Crystal	Case	Method	Remark	Result
a-In–Ga–Zn–O with cation ratio In:Ga:Zn = 1:4:1	Ga atom (bonded to 5 O; 2.74 Å from the defect) at interstitial H (charge -1; as a hydroxyl; nearest metals Ga at 2.3 Å, Ga at 2.5 Å, Ga at 2.5 Å, Ga at 2.6 Å and Ga at 2.7 Å)	LAK on r2SCAN geometries	such values missed their lab check; a learned potential made the glass; it may ionize in a larger cell; metals trap two of the electrons, and in HSE06 such forms are almost never as stable as charge +1	C_Q (e²qQ/h) of ⁷¹Ga -12.2 MHz
amorphous ternary oxide containing gallium and zinc in a mole ratio of 5 to 1	Ga atom (bonded to 5 O; to 4 O without the defect; 3.93 Å from the defect) at an O vacancy (charge +2; the missing O was bonded to 3 Ga; nearest metals Ga at 1.8 Å, Ga at 1.9 Å, Ga at 2.6 Å, Ga at 3.2 Å and Ga at 3.3 Å)	DFT-r2SCAN	such values missed their lab check; a learned potential made the glass; includes a lasting rearrangement of the glass	C_Q (e²qQ/h) of ⁷¹Ga 25.3 MHz; asymmetry ηQ of the quadrupole coupling tensor 0.39
amorphous ternary oxide containing gallium and zinc in a mole ratio of 1 to 1	Ga atom (bonded to 5 O at 1.83 to 2.19 Å), pristine structure from quench run 4	DFT-r2SCAN	such values missed their lab check; a learned potential made the glass	C_Q (e²qQ/h) of ⁷¹Ga -17.2 MHz; asymmetry ηQ of the quadrupole coupling tensor 0.49
amorphous In-Ga oxide (In:Ga = 1:5)	Ga atom (bonded to 4 O; 3.70 Å from the defect) at interstitial H (charge -1; as H on metal; nearest metals Ga at 1.6 Å, In at 2.1 Å, Ga at 3.0 Å, Ga at 3.0 Å and Ga at 3.3 Å)	DFT-r2SCAN	such values missed their lab check; a learned potential made the glass; usually not the lowest form at this charge	C_Q (e²qQ/h) of ⁷¹Ga 29.0 MHz; asymmetry ηQ of the quadrupole coupling tensor 0.87
amorphous ternary oxide containing gallium and zinc in a mole ratio of 2 to 1	Ga atom (bonded to 4 O; 2.90 Å from the defect) at interstitial H (charge -1; as H on metal; nearest metals Ga at 1.6 Å, Zn at 2.1 Å, Zn at 2.8 Å, Ga at 2.9 Å and Zn at 3.5 Å)	HSE06 on r2SCAN geometries	such values missed their lab check; a learned potential made the glass; usually not the lowest form at this charge; includes a lasting rearrangement of the glass; the sign means little, as η is near 1	C_Q (e²qQ/h) of ⁷¹Ga -20.6 MHz
Ga₂O₃ in the amorphous phase	Ga atom (with a share of the trapped electrons; neighbours O at 1.85, 1.89 and 1.97 Å; nearest metal Ga at 2.44 Å; 5.19 Å from the defect) at interstitial H (charge -1; as a hydroxyl; nearest metals Ga at 2.4 Å, Ga at 2.5 Å, Ga at 2.6 Å, Ga at 2.6 Å and Ga at 2.9 Å)	LAK on r2SCAN geometries	such values missed their lab check; a learned potential made the glass; metals trap two of the electrons; includes a lasting rearrangement of the glass	C_Q (e²qQ/h) of ⁷¹Ga 27.7 MHz; asymmetry ηQ of the quadrupole coupling tensor 0.88
amorphous ternary oxide containing indium and gallium in a mole ratio of 1 to 2	Ga atom (bonded to 4 O; 3.88 Å from the defect) at interstitial H (charge -1; as a hydroxyl; nearest metals Ga at 2.4 Å, Ga at 2.6 Å, In at 2.7 Å, Ga at 2.9 Å and In at 2.9 Å)	HSE06 on r2SCAN geometries	such values missed their lab check; a learned potential made the glass; metals trap two of the electrons, and in HSE06 such forms are almost never as stable as charge +1; includes a lasting rearrangement of the glass	C_Q (e²qQ/h) of ⁷¹Ga -16.9 MHz
a-In–Ga–Zn–O with cation ratio In:Ga:Zn = 2:3:1	Ga atom (bonded to 5 O at 1.90 to 2.00 Å), pristine structure from quench run 4	HSE06 on r2SCAN geometries	such values missed their lab check; a learned potential made the glass	C_Q (e²qQ/h) of ⁷¹Ga -16.2 MHz
amorphous ternary oxide containing indium and gallium in a mole ratio of 1 to 1	Ga atom (bonded to 5 O; 3.43 Å from the defect) at interstitial H (charge -1; as a hydroxyl; nearest metals Ga at 2.4 Å, In at 2.5 Å, In at 2.6 Å, Ga at 3.1 Å and In at 3.2 Å)	HSE06 on r2SCAN geometries	such values missed their lab check; a learned potential made the glass; metals trap two of the electrons, and in HSE06 such forms are almost never as stable as charge +1; includes a lasting rearrangement of the glass	C_Q (e²qQ/h) of ⁷¹Ga 7.8 MHz